Computed values

| Compound | Space group | System | Method | Remark | Result |
|---|---|---|---|---|---|
| TlAlW2O8 | P-3m1 | - | AM05 | doubtful | electron effective mass 2.82 electron masses |
| W2CoAl3 | R-3m | +3% isotropic strain within the (0001) plane | r2SCAN | - | volume 14.2 Å³ per atom |